DFT results

At the DFT (r2SCAN) level, Co2CuPtTi2Si6 (Pm, no. 6) shows a mean distance from the Ti site to its 8 nearest neighbours of 2.680 Å.

According to WC, MnFeSn2 (P4/mmm, no. 123) (remark: not the ground state; doubtful: it includes the strain energy of another functional's geometry) has a formation energy of 0.29 eV/atom.

At the DFT-PBEsol level, Mo2CrRuN4 (P-3m1, no. 164) (P-3m1-ordered, unlike-pair fraction 18%) shows a volume of 9.3 Å³/atom.

According to DFT (r2SCAN), MgVPO6 (Cm, no. 8) has a formation energy of -2.55 eV/atom.

According to DFT-PBEsol, ilmenite-type ZnSnO3 (R-3) (-3% uniaxial strain along [0001], other dimensions held) has a hole mass (harmonic mean over directions) of 2.685 m_e, an energy relative to the unstrained cell of 7.447 meV/atom and a uniaxial stress, positive in tension of -6.734 GPa.

According to PET-MAD-S 1.6 (machine-learned potential), BaCaBiF (P4/nmm, no. 129) (remark: without LO-TO splitting) has a highest zone-center phonon of 225 cm-1.

At the DFT-PBEsol level, InGa3PNAs2 (Pmm2) shows a formation energy of -0.15 eV/atom.

At the r2SCAN-L level, CdI2-type SiS2 (at p = 4 GPa) shows a calculated band gap of 1.46 eV.

According to PET-OMat-S+D3(BJ) (machine-learned potential), Cu2HgSiS2Se2 (Fmm2, no. 42) has a lowest optical phonon at the zone centre (negative if imaginary) of 25.05 cm⁻¹.

At the DFT-PBEsol level, ordered HgSn0.5Ge0.5Sb1.5P0.5 (P1, no. 1) (at p = 2 GPa) shows a density of states within about 0.2 eV of the Fermi level of 0.044 states/eV per atom.

According to hybrid DFT (HSE06), Zn2AlPN4 (I-4, no. 82) has a volume of 10.4 Å³/atom.

According to DFT-PBEsol, MnNi5Ga6 (Immm, no. 71) ((001) in-plane biaxial strain of +2%, no out-of-plane cell relaxation) (remark: not the ground state) has a density of states within about 0.4 eV of the Fermi level of 0.582 states/eV per atom, a spin polarisation near the Fermi level of -6.93 %, a largest spin moment on one atom of 2.197 μB, an energy relative to the unstrained cell of 9.878 meV/atom and a mean in-plane stress, positive in tension of 6.311 GPa.

According to DFT (r2SCAN), In3Ba2SrAsSb2 (Amm2, no. 38) (keeping the Na3Ba2SrAsSb2 lattice) has a density of states within about 0.2 eV of the Fermi level of 0.398 states/eV per atom.

At the rSCAN level, RhPtAl2 (Fm-3m, no. 225) (keeping the RhNiAl2 lattice) shows a density of states within about 0.2 eV of the Fermi level of 0.577 states/eV per atom and a mean Fermi velocity of 5.241 10⁵ m/s.

According to AM05, Ba2SbBr (R-3m, no. 166) has a calculated smallest direct gap of 1.112 eV.

At the mBJ level, Ba2TlSbO6 (Fm-3m, no. 225) ((001) in-plane biaxial strain of -4.5%, no out-of-plane cell relaxation) shows a calculated band gap of 1.73 eV.

At the hybrid DFT (HSE06) level, YCuAl4Ge2 (R-3m) shows a formation energy of -0.40 eV/atom.

At the mBEEF level, V2CoNiSi2 (P-4m2, no. 115) (remark: doubtful) shows a spin polarisation near the Fermi level of 89.03 %.

According to PET-OMAD-S (machine-learned potential), cubic In2Ge2O7 (biaxial ε∥ = -0.75%, (111) plane) has an energy relative to the unstrained cell of 1.050 meV/atom and a mean in-plane stress, positive in tension of -2.148 GPa.

At the optPBE-vdW level, In4NP2As (P-4m2, no. 115) (Pmm2-ordered, unlike-pair fraction 57%) shows a calculated band gap of 0.00 eV.

According to PET-OMat-S (machine-learned potential), NbNi2Al3 (P4/mmm, no. 123) has a bulk modulus of 155 GPa.

At the DFT-PBEsol level, Y2Ga3 (Cmcm, no. 63) shows a lowest optical phonon at the zone centre (negative if imaginary) of 52.79 cm⁻¹.

According to EAM (force field), Co2Pt2Cu (Imm2, no. 44) (remark: without LO-TO splitting) has a highest zone-center phonon of 264 cm-1.

At the DFT-PBEsol level, Ti3VCrN5 (R3m, no. 160) shows a formation energy of -1.49 eV/atom.

According to DFT-PBEsol, MgCdZnTe3 (P63mc) has a formation energy of -0.51 eV/atom.

According to PET-OMat-S (machine-learned potential), Fe2PtPd3Ni2 (Pmmm, no. 47) has a volume of 13.6 Å³/atom.

According to hybrid DFT (HSE06), ZrPt2Si2 (I4/mmm, no. 139) has a density of states within about 0.2 eV of the Fermi level of 0.450 states/eV per atom.

At the DFT-PBEsol level, Zn6S2SeTe3 (P3m1, no. 156) shows a hole mass (harmonic mean over directions) of 0.220 m_e.

According to DFT-PBEsol, Zr2VNi4Si4 (Imm2, no. 44) has a density of states within about 0.4 eV of the Fermi level of 0.607 states/eV per atom, a spin polarisation near the Fermi level of 11.64 % and a largest spin moment on one atom of 0.686 μB.

According to r2SCAN+D3(BJ), TaMo2S5Te (P3m1) has a bulk modulus of 57 GPa.

According to DFT (r2SCAN), CaRu2S5O (Cm, no. 8) (ε = +2% along [100], all other strain components zero) has a mean distance to the nearest neighbour of 2.152 Å, a shortest distance from Ca to its first shell of neighbours of 2.242 Å and a longest distance from Ca to its first shell of neighbours of 2.242 Å.

According to DFT-PBEsol, KNa2AsO4 (I-42m, no. 121) (remark: without LO-TO splitting) has a highest zone-center phonon of 775 cm-1.